First-principles data

Task: estimate the r2SCAN+rVV10 result for a surface Ta atom (bonded to 5 N, and to O of the adsorbate; 0.7 Å below the adsorbate-free surface's top heavy atom; one of 2 alike) beside intact adsorbed hexafluoroacetylacetone (enol) on clean c-TaN(100) with a distorted structure (at a coverage of 0.65/nm²) (remark: the thin slab distorts; the surface is metastable, as it has a lower form).
Answer: min. Ta-N bond distance 2.17 Å, longest Ta-N bond distance 2.26 Å and distance from surface Ta to the bonded O atom of the adsorbate 2.28 Å